- Sr2Fe2BiPN (space group Cm, no. 8): GGA-PBEsol mass density 6.611 g cm⁻³, mean nearest-neighbour distance 2.220 Å, unit-cell parameter a 11.24 Å, b-axis lattice constant 3.983 Å, lattice parameter c 7.300 Å, lattice angle β of the conventional cell 123.8 °
- Th2CrSnN2As2 (space group P-4m2, no. 115): r²SCAN mass density 8.332 g cm⁻³, mean nearest-neighbour distance 2.566 Å, unit-cell parameter a 4.118 Å, lattice parameter c 9.549 Å, average distance from the Cr site to its 8 nearest neighbors 2.845 Å
- KSbF4 (space group C2, no. 5): r²SCAN mass density 3.702 g cm⁻³, mean nearest-neighbour distance 2.122 Å, b-axis lattice constant 4.589 Å, average distance from the K site to its 8 nearest neighbors 2.818 Å
- Hf3InN (space group Pm-3m, no. 221): r²SCAN mass density 12.57 g cm⁻³, mean nearest-neighbour distance 2.406 Å, unit-cell parameter a 4.444 Å, average distance from the Hf site to its 2 nearest neighbors 2.222 Å
- Ba2Cu4Zn3Ga (space group P-4m2, no. 115): r²SCAN mass density 6.479 g cm⁻³, mean nearest-neighbour distance 2.692 Å, unit-cell parameter a 4.496 Å, lattice parameter c 10.07 Å, average distance from the Cu site to its first coordination shell 2.552 Å
- PbHg2ZnTe4 (space group I-4, no. 82): GGA-PBEsol mass density 6.924 g cm⁻³, mean nearest-neighbour distance 2.753 Å, unit-cell parameter a 6.541 Å, lattice parameter c 13.27 Å, average distance from the Pb site to its 4 nearest neighbors 3.090 Å
- HfWSnS6 (space group R-3, no. 148): r2SCAN+rVV10 mass density 5.668 g cm⁻³, mean nearest-neighbour distance 2.497 Å, unit-cell parameter a 6.314 Å, lattice parameter c 34.29 Å, average distance from the W site to its 6 nearest neighbors 2.417 Å
- Ag2HgSnS2Se2 (space group P1, no. 1), ordered P1 structure with 67% unlike-atom pairs: r²SCAN mass density 5.952 g cm⁻³, mean nearest-neighbour distance 2.492 Å, unit-cell parameter a 7.425 Å, b-axis lattice constant 8.277 Å, lattice parameter c 11.11 Å
- TaNi6As (space group P4/mmm): r²SCAN mass density 10.82 g cm⁻³, mean nearest-neighbour distance 2.541 Å, unit-cell parameter a 3.599 Å, lattice parameter c 7.204 Å, average distance from the Ta site to its 12 nearest neighbors 2.550 Å
- Ti3PbO (space group Cmcm, no. 63): GGA-PBEsol mass density 8.041 g cm⁻³, mean nearest-neighbour distance 2.230 Å, unit-cell parameter a 3.206 Å, b-axis lattice constant 11.51 Å, lattice parameter c 8.209 Å, average distance from the Ti site to its 2 nearest neighbors 2.077 Å
- BaCo2H6 (space group P6/mmm, no. 191): r²SCAN mass density 4.903 g cm⁻³, mean nearest-neighbour distance 1.760 Å, unit-cell parameter a 4.527 Å, lattice parameter c 4.985 Å, average distance from the H site to its 2 nearest neighbors 1.641 Å
- CaCu4Sb12 (space group Im-3, no. 204): GGA-PBEsol mass density 7.049 g cm⁻³, mean nearest-neighbour distance 2.699 Å, unit-cell parameter a 9.386 Å, average distance from the Cu site to its 6 nearest neighbors 2.647 Å
- HgGa2O2Se2 (space group P1, no. 1): r²SCAN mass density 6.262 g cm⁻³, mean nearest-neighbour distance 2.074 Å, unit-cell parameter a 5.083 Å, b-axis lattice constant 5.669 Å, lattice parameter c 5.869 Å, average distance from the O site to its 3 nearest neighbors 2.035 Å
- Ca3Ga (space group P4/mmm): GGA-PBEsol mass density 2.486 g cm⁻³, mean nearest-neighbour distance 3.272 Å, unit-cell parameter a 3.682 Å, lattice parameter c 9.359 Å, average distance from the Ca site to its first coordination shell 3.658 Å
- C20H8Se2 (space group P21/c): HSE06+D3 mass density 1.987 g cm⁻³, mean nearest-neighbour distance 1.259 Å, unit-cell parameter a 9.928 Å, b-axis lattice constant 4.329 Å, lattice parameter c 17.60 Å, lattice angle β of the conventional cell 116.2 °
- Al3SbAs2 (space group P-3m1), P3m1 order with 33% unlike pairs: r²SCAN mass density 4.891 g cm⁻³, mean nearest-neighbour distance 2.645 Å, unit-cell parameter a 3.761 Å, lattice parameter c 19.55 Å